Calculated properties

SrCdO2 (strontium cadmium oxide) [No. 62] by DD-RSH-CAM => calculated band gap 3.04 eV